crystal; system; theory; remark; result
a free-standing (011) film of 10 cation layers cut from polar orthorhombic (Pca21) ZrO2; polar axis c, bare; r²SCAN+rVV10; "not checked against measurements; it may have no barrier to the lower form; only metastable"; "eff. coordination no., cation layer 1 from the positive-polarization side 4.5; eff. coordination no., cation layer 2 from the positive-polarization side 6.3; eff. coordination no., cation layer 3 from the positive-polarization side 6.6; eff. coordination no., cation layer 4 from the positive-polarization side 6.5; eff. coordination no., cation layer 5 from the positive-polarization side 6.4; eff. coordination no., cation layer 6 from the positive-polarization side 6.4"
a free-standing (101) film of 4 cation layers cut from polar orthorhombic (Pca21) Hf0.5Zr0.5O2; polar axis c, Hf and Zr in alternate planes, 1×2 cell, with 1 × (O²⁻ added on the positive face and O²⁻ taken off on the negative face) per 74 Å² cell; r²SCAN+rVV10; "not checked against measurements; it may have no barrier to the lower form; only metastable"; eff. coordination no., cation layer 1 from the positive-polarization side 4.7
a free-standing (001) film of 2 cation layers cut from tetragonal (P42/nmc) HfO2; indexed on a 3.6 × 3.6 × 5.2 Å cell, with 2 H2O taken up on each face per 25 Å² cell; r²SCAN+rVV10; "not checked against measurements; it may have no barrier to the lower form; sensitive to the arrangement of H; only metastable"; "effective coordination number (ECoN) of cation layer 1 from the higher-vacuum-level surface 7.6; effective coordination number (ECoN) of cation layer 2 from the higher-vacuum-level surface 7.0"
a free-standing (110) film of 2 cation layers cut from rutile (P42/mnm) SnO2; bare; r²SCAN+rVV10; not checked against measurements; CN_eff (cation layer 1 from the surface, two-face average) 5.3